Calculated properties

[PBEsol] monoclinic TiTa2C2 (No. 15): lowest ω_opt(Γ) (< 0 if imaginary) = 105.9 cm⁻¹
[PET-OMat-S (machine-learned potential)] ZrTi3C2S2 (P3m1): lowest ω_opt(Γ) (< 0 if imaginary) = 129.7 cm⁻¹
[SevenNet-0 (machine-learned potential)] hexagonal LiBaBi (No. 194): lowest ω_opt(Γ) (< 0 if imaginary) = 42.10 cm⁻¹
[PET-OMat-S (machine-learned potential)] tetragonal Ti3Ru2Pt (No. 123): lowest ω_opt(Γ) (< 0 if imaginary) = 80.22 cm⁻¹
[PBEsol] monoclinic CoCu2Al4 (No. 8): lowest ω_opt(Γ) (< 0 if imaginary) = 87.13 cm⁻¹
[PBEsol] SnGe4C (Cm): lowest ω_opt(Γ) (< 0 if imaginary) = 48.67 cm⁻¹
[PBEsol] Sr5Se4Te (I4/m): lowest ω_opt(Γ) (< 0 if imaginary) = 62.70 cm⁻¹
[PET-MAD-S 1.6 (machine-learned potential)] tetragonal Y3ScAg2 (No. 123): lowest ω_opt(Γ) (< 0 if imaginary) = 61.30 cm⁻¹
[PBEsol] tetragonal Fe5Al4Si (No. 123): lowest ω_opt(Γ) (< 0 if imaginary) = 113.8 cm⁻¹
[MACE-MPA-0 (machine-learned potential)] rhombohedral Ca2LuSbO6 (No. 148): lowest ω_opt(Γ) (< 0 if imaginary) = 57.33 cm⁻¹
[MACE-MPA-0 (machine-learned potential)] orthorhombic HfZr5In6 (No. 71): lowest ω_opt(Γ) (< 0 if imaginary) = 70.93 cm⁻¹
[PBEsol] monoclinic PtPd6Au2 (No. 12): lowest ω_opt(Γ) (< 0 if imaginary) = 65.65 cm⁻¹
[PET-OMAD-S (machine-learned potential)] monoclinic La2WMoC3 (No. 8): lowest ω_opt(Γ) (< 0 if imaginary) = 79.14 cm⁻¹
[PBEsol] rhombohedral Rb4BeP2 (No. 166): lowest ω_opt(Γ) (< 0 if imaginary) = 42.39 cm⁻¹
[MACE-MPA-0 (machine-learned potential)] orthorhombic K2TlBr3 (No. 71): lowest ω_opt(Γ) (< 0 if imaginary) = 34.94 cm⁻¹
[PET-OMAD-S (machine-learned potential)] Sc3Ru2Ir (P4/mmm): lowest ω_opt(Γ) (< 0 if imaginary) = 82.32 cm⁻¹
[PET-OMat-S (machine-learned potential)] monoclinic FeCo2Pt5Ni2 (No. 10): lowest ω_opt(Γ) (< 0 if imaginary) = 53.16 cm⁻¹
[PBEsol] tetragonal Cd5OS4 (No. 119): lowest ω_opt(Γ) (< 0 if imaginary) = 37.27 cm⁻¹
[PBEsol] trigonal SrCaZn2Si2 (No. 164): lowest ω_opt(Γ) (< 0 if imaginary) = 94.62 cm⁻¹
[PET-MAD-S 1.6 (machine-learned potential)] HfV6Ge6 (P6/mmm): lowest ω_opt(Γ) (< 0 if imaginary) = 102.2 cm⁻¹
[PBEsol] RuIr8 (I4/mmm): lowest ω_opt(Γ) (< 0 if imaginary) = 118.6 cm⁻¹
[PET-OMAD-S (machine-learned potential)] rhombohedral MgPt3Ga3 (No. 148): lowest ω_opt(Γ) (< 0 if imaginary) = 56.97 cm⁻¹
[PBEsol] rhombohedral V3Cr3Ge2 (No. 155): lowest ω_opt(Γ) (< 0 if imaginary) = 155.8 cm⁻¹
[rVV10] monoclinic PtNb2Te6 (No. 12): lowest ω_opt(Γ) (< 0 if imaginary) = 38.79 cm⁻¹